{"formula": "Ni₂FeTi", "sg": "No. 139", "case": "on the lattice of TiFePt2", "xc": "optB86b-vdW", "remark": "doubtful", "D(E) averaged from about 0.2 eV below to about 0.2 eV above E_F [states/eV per atom]": 0.913, "average Fermi velocity [10⁵ m/s]": 2.775, "spin polarization ratio near the Fermi energy [%]": -54.11, "highest spin magnetic moment among all atomic sites [μ_B]": 2.516}
{"formula": "Cd6SSe3Te2", "sg": "P3m1", "xc": "PET-OMAD-S (machine-learned potential)", "frequency of the lowest Γ-point optical mode (negative values denote imaginary frequencies) [cm-1]": 32.03}
{"formula": "Gd₂CN₂O₂", "sg": "No. 164", "xc": "SevenNet-0 (machine-learned potential)", "average volume per atom [Å³/atom]": 14.8}
{"formula": "CuNaSe", "sg": "No. 67", "case": "-2% biaxial strain in the (001) plane", "xc": "HSE", "calculated electronic band gap [eV]": 2.92}
{"formula": "ReUB₃", "sg": "No. 194", "case": "+0.8% uniaxial strain along [11-20]", "xc": "HSE", "remark": "doubtful: the average over energy may be far from the value at the Fermi level itself, and can even change the other way", "D(E) averaged from about 0.2 eV below to about 0.2 eV above E_F [states/eV per atom]": 0.314}
{"formula": "CdZnHgBeS₄", "sg": "No. 8", "xc": "HSE", "average volume per atom [Å³/atom]": 20.9}
{"formula": "Cu₄EuP₃", "sg": "No. 123", "xc": "r²SCAN", "ΔH_f [eV per atom]": -0.52}
{"formula": "GaV₂B", "sg": "No. 194", "xc": "PET-OMAD-S (machine-learned potential)", "second-order elastic constant C44 [GPa]": 132.9, "Poisson's ratio (Voigt–Reuss–Hill average)": 0.209, "longitudinal acoustic velocity (polycrystalline average) [km s⁻¹]": 6.931, "S-wave velocity of the polycrystalline material [km s⁻¹]": 4.204, "elastic Debye temperature θ_D [K]": 600.5}